DFT results

Q: What does MACE-MPA-0 (machine-learned potential) give for a neutral aluminum interstitial (Al_i) in Ga5AlN4As2 (#156) (36-atom cell, from the pure elements)?
A: The E_form is 1.00 eV.

Q: What does PBEsol give for TaN (P-62m)?
A: The density of states N(E) averaged over approximately EF ± 0.4 eV is 0.109 states/eV per atom.

Q: What does PET-MAD-S 1.6 (machine-learned potential) give for Y2Sc3N5 (1 0 0) (#12) (19.1 Å film)?
A: The surface formation energy is 3.16 J/m2.

Q: What does r2SCAN give for the (11-20) surface of MgCdS2 (P3m1) (8.1 Å film)?
A: The surface formation energy is 0.52 J/m2.

Q: What does r2SCAN give for a neutral Mo vacancy in W7Mo (P-4m2) (32-atom cell)?
A: The density of states N(E) averaged over approximately EF ± 0.4 eV is 0.478 states/eV per atom.

Task: estimate the revPBE result for TiZr2NbO8 (#47).
Answer: magnetization M 0.05 Bohr magnetons per atom

Task: estimate the PBEsol result for Sn2In2Se5 (Cm).
Answer: lattice parameter a 12.71 Å, unit-cell parameter b 5.794 Å, lattice constant c 9.044 Å, mass per unit volume 6.104 g/cc, mean distance to the closest neighbouring atom 2.748 Å and avg. distance from In to its 6 NNs 2.829 Å

Task: estimate the HSE06@PBE result for MgCdZn2S4 (11-20) (#156) (9.8 Å film).
Answer: computed band gap Eg 3.37 eV